Computed values

According to r2SCAN with semicore states, an O atom (bonded to 4 Zn at 1.86 to 2.14 Å) in amorphous mixed oxide of indium, gallium and zinc in the atomic proportions 2:1:3 (defect-free, quenched sample 3) (remark: such values missed their lab check; a learned potential made the glass) has a C_Q (e²qQ/h) of ¹⁷O of 2.39 MHz. According to r2SCAN, an O atom (bonded to 2 In and 2 Ga; to 1 In and 2 Ga without the defect; 2.71 Å from the defect) at interstitial H (charge -1; as H on metal; nearest metals In at 1.8 Å, In at 1.8 Å, Ga at 3.0 Å, Ga at 3.1 Å and In at 3.3 Å) in amorphous In-Ga oxide (In:Ga = 2:1) (remark: such values missed their lab check; a learned potential made the glass; usually not the lowest form at this charge) has a C_Q (e²qQ/h) of ¹⁷O of -4.68 MHz and an asymmetry parameter of the nuclear quadrupole interaction of 0.45. According to r2SCAN with semicore states, an O atom (bonded to 2 In and 1 Ga at 1.81 to 2.12 Å) in amorphous mixed oxide of indium, gallium and zinc in the atomic proportions 1:2:1 (defect-free, quenched sample 7) (remark: such values missed their lab check; a learned potential made the glass) has a C_Q (e²qQ/h) of ¹⁷O of 5.17 MHz. According to HSE06 on r2SCAN geometries, an O atom (bonded to 2 Ga and 1 Zn; 2.37 Å from the defect) at an O vacancy (charge +2; the missing O was bonded to 4 Zn; nearest metals Zn at 2.2 Å, Zn at 2.6 Å, Zn at 2.8 Å, Ga at 3.1 Å and Zn at 3.3 Å) in non-crystalline Ga-Zn oxide of metal composition Ga:Zn = 1:2 (remark: such values missed their lab check; a learned potential made the glass; includes a lasting rearrangement of the glass) has a C_Q (e²qQ/h) of ¹⁷O of 4.56 MHz. At the r2SCAN with semicore states level, an O atom (bonded to 4 Ga at 1.94 to 2.15 Å) in non-crystalline In-Ga oxide of metal composition In:Ga = 1:5 (defect-free, quenched sample 7) (remark: such values missed their lab check; a learned potential made the glass) shows a C_Q (e²qQ/h) of ¹⁷O of -2.52 MHz. According to LAK on r2SCAN geometries, an O atom (bonded to 1 In and 3 Zn; 3.16 Å from the defect) at interstitial H (charge -1; as H on metal; nearest metals Zn at 1.5 Å, Zn at 1.8 Å, Zn at 2.1 Å, Zn at 2.7 Å and Zn at 3.1 Å) in non-crystalline In-Zn oxide of metal composition In:Zn = 1:3 (remark: such values missed their lab check; a learned potential made the glass; usually not the lowest form at this charge) has a C_Q (e²qQ/h) of ¹⁷O of 3.03 MHz. According to LAK on r2SCAN geometries, an O atom (bonded to 2 In and 1 Ga; 2.56 Å from the defect) at an O vacancy (charge +2; the missing O was bonded to 4 In; nearest metals In at 2.3 Å, In at 2.4 Å, In at 2.5 Å, In at 2.6 Å and Ga at 3.5 Å) in amorphous mixed oxide of indium, gallium and zinc in the atomic proportions 3:1:2 (remark: such values missed their lab check; a learned potential made the glass) has a C_Q (e²qQ/h) of ¹⁷O of 5.33 MHz. According to LAK on r2SCAN geometries, an O atom (bonded to 1 In, 1 Ga and 1 Zn; 3.75 Å from the defect) at interstitial H (charge -1; as a hydroxyl; nearest metals Zn at 2.5 Å, Zn at 2.6 Å, In at 2.7 Å, In at 2.8 Å and In at 3.1 Å) in amorphous mixed oxide of indium, gallium and zinc in the atomic proportions 1:3:6 (remark: such values missed their lab check; a learned potential made the glass; metals trap two of the electrons, and in HSE06 such forms are almost never as stable as charge +1) has a C_Q (e²qQ/h) of ¹⁷O of 4.68 MHz. At the LAK on r2SCAN geometries level, an O atom (neighbours Ga at 1.90 Å (which has 5 O), Zn at 1.93 Å (4 O), Zn at 1.97 Å (5 O), In at 2.64 Å (5 O); 2.66 Å from the defect) at an O vacancy (charge +2; the missing O was bonded to 2 In, 1 Ga and 1 Zn; nearest metals In at 2.4 Å, In at 2.5 Å, Ga at 2.6 Å, Zn at 2.9 Å and Zn at 3.0 Å) in amorphous In-Ga-Zn oxide (In:Ga:Zn = 3:2:1) (remark: such values missed their lab check; a learned potential made the glass) shows a C_Q (e²qQ/h) of ¹⁷O of -2.79 MHz and an asymmetry parameter of the nuclear quadrupole interaction of 0.48. According to r2SCAN, an O atom (neighbours In at 2.00 Å (which has 4 O), In at 2.12 Å (6 O), In at 2.16 Å (6 O); 2.0 Å from the defect) at an O vacancy (charge +2; the missing O was bonded to 3 In and 1 Zn; nearest metals In at 2.0 Å, Zn at 2.4 Å, In at 2.5 Å, In at 2.6 Å and Zn at 3.2 Å) in non-crystalline In-Zn oxide of metal composition In:Zn = 2:1 (remark: such values missed their lab check; a learned potential made the glass) has a C_Q (e²qQ/h) of ¹⁷O of 5.38 MHz and an asymmetry parameter of the nuclear quadrupole interaction of 0.85. At the r2SCAN with semicore states level, an O atom (bonded to 1 In and 3 Zn at 1.94 to 2.24 Å) in non-crystalline In-Zn oxide of metal composition In:Zn = 1:2 (defect-free, quenched sample 6) (remark: such values missed their lab check; a learned potential made the glass) shows a C_Q (e²qQ/h) of ¹⁷O of 3.80 MHz. At the HSE06 on r2SCAN geometries level, an O atom (bonded to 4 In; 3.53 Å from the defect) at an O vacancy holding one H (charge +1; as H on metal; the missing O was bonded to 3 In; nearest metals In at 2.1 Å, In at 2.3 Å, In at 2.4 Å, Zn at 3.1 Å and In at 3.8 Å) in amorphous In-Zn oxide (In:Zn = 5:1) (remark: such values missed their lab check; a learned potential made the glass; the sign means little, as η is near 1) shows a C_Q (e²qQ/h) of ¹⁷O of -1.35 MHz. According to LAK on r2SCAN geometries, an O atom (bonded to 3 Ga; 2.90 Å from the defect) at interstitial H (charge -1; as H on metal; nearest metals Ga at 1.6 Å, Ga at 2.3 Å, Ga at 2.8 Å, Ga at 2.9 Å and Zn at 3.0 Å) in non-crystalline Ga-Zn oxide of metal composition Ga:Zn = 5:1 (remark: such values missed their lab check; a learned potential made the glass; usually not the lowest form at this charge) has a C_Q (e²qQ/h) of ¹⁷O of 5.70 MHz. According to HSE06 on r2SCAN geometries, an O atom (bonded to 2 Ga and 1 Zn; to 2 Ga and 2 Zn without the defect; 1.79 Å from the defect) at an O vacancy (charge 0; the missing O was bonded to 3 Ga; nearest metals Ga at 1.4 Å, Ga at 2.2 Å, Ga at 2.8 Å, Zn at 3.3 Å and Ga at 3.3 Å) in non-crystalline Ga-Zn oxide of metal composition Ga:Zn = 2:1 (remark: such values missed their lab check; a learned potential made the glass) has a C_Q (e²qQ/h) of ¹⁷O of 5.21 MHz. According to LAK on r2SCAN geometries, an O atom (bonded to 2 In and 1 Ga; 2.98 Å from the defect) at interstitial H (charge +1; as a hydroxyl; nearest metals Ga at 2.5 Å, In at 2.5 Å, In at 2.6 Å, In at 2.6 Å and In at 3.1 Å) in non-crystalline In-Ga oxide of metal composition In:Ga = 3:1 (remark: such values missed their lab check; a learned potential made the glass) has a C_Q (e²qQ/h) of ¹⁷O of 5.08 MHz. At the LAK on r2SCAN geometries level, an O atom (bonded to 2 In and 1 Ga; 3.53 Å from the defect) at an O vacancy (charge +2; the missing O was bonded to 1 In and 3 Zn; nearest metals Zn at 1.9 Å, Zn at 2.4 Å, Zn at 2.4 Å, In at 2.6 Å and Zn at 3.1 Å) in amorphous mixed oxide of indium, gallium and zinc in the atomic proportions 2:1:2 (remark: such values missed their lab check; a learned potential made the glass) shows a C_Q (e²qQ/h) of ¹⁷O of 4.76 MHz. According to HSE06 on r2SCAN geometries, an O atom (bonded to 3 Ga; 3.05 Å from the defect) at an O vacancy holding two H (charge +2; as one H on metal and a hydroxyl; the missing O was bonded to 3 Ga; nearest metals Ga at 1.8 Å, Ga at 1.9 Å, Ga at 2.3 Å, Ga at 3.0 Å and Ga at 3.7 Å) in amorphous Ga2O3 (remark: such values missed their lab check; a learned potential made the glass) has a C_Q (e²qQ/h) of ¹⁷O of 6.42 MHz. According to HSE06 on r2SCAN geometries, an O atom (of a hydroxyl; neighbours Zn at 1.93 Å (which has 4 O), Zn at 1.97 Å (4 O); H at 0.982 Å; 0.98 Å from the defect) at interstitial H (charge +1; as a hydroxyl; nearest metals Zn at 2.4 Å, Zn at 2.6 Å, Zn at 2.6 Å, Zn at 2.8 Å and Zn at 2.9 Å) in non-crystalline In-Zn oxide of metal composition In:Zn = 1:5 (remark: such values missed their lab check; a learned potential made the glass; includes a lasting rearrangement of the glass; the sign means little, as η is near 1) has a C_Q (e²qQ/h) of ¹⁷O of 5.86 MHz and an asymmetry parameter of the nuclear quadrupole interaction of 0.88. At the r2SCAN with semicore states level, an O atom (bonded to 1 Ga and 3 Zn at 1.84 to 2.15 Å) in non-crystalline Ga-Zn oxide of metal composition Ga:Zn = 1:1 (defect-free, quenched sample 3) (remark: such values missed their lab check; a learned potential made the glass) shows a C_Q (e²qQ/h) of ¹⁷O of -3.07 MHz. At the HSE06 on r2SCAN geometries level, an O atom (bonded to 4 In; 3.09 Å from the defect) at an O vacancy holding one H (charge +1; as H on metal; the missing O was bonded to 3 In; nearest metals In at 2.1 Å, In at 2.3 Å, In at 2.5 Å, Zn at 3.4 Å and In at 3.5 Å) in amorphous mixed oxide of indium, gallium and zinc in the atomic proportions 5:1:6 (remark: such values missed their lab check; a learned potential made the glass) shows a C_Q (e²qQ/h) of ¹⁷O of 3.26 MHz. According to r2SCAN with semicore states, an O atom (bonded to 3 In and 1 Zn at 2.03 to 2.34 Å) in amorphous mixed oxide of indium, gallium and zinc in the atomic proportions 2:3:1 (defect-free, quenched sample 7) (remark: such values missed their lab check; a learned potential made the glass) has a C_Q (e²qQ/h) of ¹⁷O of 3.18 MHz. At the LAK on r2SCAN geometries level, an O atom (bonded to 1 In and 2 Zn; to 2 In and 2 Zn without the defect; 2.26 Å from the defect) at an O vacancy (charge +2; the missing O was bonded to 1 Ga and 3 Zn; nearest metals Zn at 1.7 Å, Zn at 2.4 Å, Ga at 2.4 Å, Zn at 3.0 Å and Ga at 3.3 Å) in amorphous mixed oxide of indium, gallium and zinc in the atomic proportions 1:1:2 (remark: such values missed their lab check; a learned potential made the glass; includes a lasting rearrangement of the glass) shows a C_Q (e²qQ/h) of ¹⁷O of 2.78 MHz. According to LAK on r2SCAN geometries, an O atom (bonded to 1 In, 1 Ga and 1 Zn; 2.57 Å from the defect) at an O vacancy holding two H (charge 0; as two H on metals; the missing O was bonded to 1 In, 1 Ga and 1 Zn; nearest metals Ga at 1.7 Å, Zn at 2.1 Å, In at 2.3 Å, Ga at 3.3 Å and Ga at 3.7 Å) in amorphous mixed oxide of indium, gallium and zinc in the atomic proportions 1:4:1 (remark: such values missed their lab check; a learned potential made the glass; the sign means little, as η is near 1) has a C_Q (e²qQ/h) of ¹⁷O of -3.93 MHz. According to r2SCAN, an O atom (bonded to 4 Zn; 3.04 Å from the defect) at an O vacancy (charge +2; the missing O was bonded to 4 Zn; nearest metals Zn at 2.1 Å, Zn at 2.4 Å, Zn at 2.6 Å, Zn at 3.0 Å and Ga at 3.2 Å) in non-crystalline Ga-Zn oxide of metal composition Ga:Zn = 1:5 (remark: such values missed their lab check; a learned potential made the glass; includes a lasting rearrangement of the glass; the sign means little, as η is near 1) has a C_Q (e²qQ/h) of ¹⁷O of -2.78 MHz and an asymmetry parameter of the nuclear quadrupole interaction of 0.96.